DFT results

transition-state theory on optB88-vdW//r2SCAN+rVV10 gives the reaction O-H* + Hf(NMe2)4 → O-Hf(NMe2)3* + HNMe2 (Hf(NMe2)4 = tetrakis(dimethylamido)hafnium) at a full inhibitor layer of CF3COOH (bound by CF3COOH + OH* → C2O2F3* + H2O; 3.4 per nm²), less one molecule per cell, on a-SiO2 slab with 4.1 surface OH per nm² (10 Pa gas pressure, 1.45 nm² cell) (remark: not checked against measurements; from a constrained structure, not a true saddle; one patch of a glass that a learned potential made; the slab has a lower form; with estimated vibrations) a log₁₀ of the net reaction rate per surface site (s⁻¹) at 150 °C, side reactions ignored of 0.7, a log₁₀ of the net reaction rate per surface site (s⁻¹) at 250 °C, side reactions ignored of -0.4 and a log₁₀ of the net reaction rate per surface site (s⁻¹) at 350 °C, side reactions ignored of -1.2.
r2SCAN with semicore states predicts that an O atom (bonded to 1 In and 2 Ga at 1.83 to 2.18 Å) in InGaZnO4 in a low-density amorphous state at 4.75 g/cm³ (defect-free quenched configuration #8) (remark: such values missed their lab check; a learned potential made the glass) has a ¹⁷O quadrupole coupling C_Q (eQV_zz/h) of 5.77 MHz.
HSE06 predicts that Na on Hf's site in monoclinic HfO2 [P21/c] (charge -2, spin 1/2, about C1 symmetry, nucleus: Na with 7 O at 2.20 to 2.45 Å, part of the defect, 2.36 Å from the atom with the most spin) (remark: this charge is never the stable one; the isotropic part lacks core polarization) has a ²³Na A-tensor eigenvalue with the smallest absolute value of 0.43 MHz, a ²³Na A-tensor eigenvalue with the second-largest absolute value of 0.48 MHz and a largest-magnitude principal value of the ²³Na hyperfine tensor of 10.7 MHz.
RPBE predicts that a 6-atom Bi cluster on Ru(0001) (lowest form found, unreacted with the surface) (remark: the same calculation in r2SCAN+rVV10 missed its lab check; a larger cell may hold a lower, longer shape) has an Eb/n relative to isolated adatoms (positive = attractive) of -0.06 eV, a reaction energy for cluster(N) → cluster(N−1) + isolated adatom, all adsorbed of -0.33 eV, an Eb/n relative to isolated gas-phase atoms (positive = bound) of 3.54 eV, an energy cost of dividing into two surface-bound clusters with 4 and 2 atoms of -0.56 eV and an energy cost of dividing into two surface-bound clusters with 3 and 3 atoms of -0.64 eV.